Calculated properties

According to r²SCAN, the (111) surface of wolframite-type InVO4 (P2/c) has a surface energy of 0.84 J/m2.

According to r²SCAN, a Cs3AsS4(3 1 0) slab (I-43m) (remark: perhaps lowered by a distortion) has a surface energy of 0.25 J/m2.

At the r²SCAN level, the (201) surface of B4C (Cm) (remark: may be polar) shows a surface energy of 3.62 J/m2.

At the r²SCAN level, a NiTi3O(0 1 0) slab (Cmcm) (non-spin-polarized) shows a surface energy of 1.91 J/m2.

At the r²SCAN level, a BaLi2Te2(0 0 1) slab (I4/mmm) shows a surface energy of 0.50 J/m2.

According to r²SCAN, a RuYCaSrO6(1 1 -1) slab (Pc) has a surface energy of 1.21 J/m2.

At the r²SCAN level, the (311) surface of InGa7As8 (F-43m) shows a surface energy of 0.84 J/m2.

According to r²SCAN, an ordered Sr0.75Ca0.25O(1 0 0) slab (Pm-3m) has a surface energy of 0.62 J/m2.

According to r2SCAN+rVV10, the (101) surface of Bi4O7 (P-1) (remark: may be polar) has a surface energy of 0.76 J/m2.

According to r²SCAN, a Bi2Ba4O9(1 0 1) slab (P-1) has a surface energy of 0.67 J/m2.

According to r2SCAN+rVV10, the (11-1) surface of Rb2Th(AsO4)2 (P21/c) has a surface energy of 0.66 J/m2.

At the r²SCAN level, the (10-17) surface of Fe3CoGa (R-3m) shows a surface energy of 2.24 J/m2.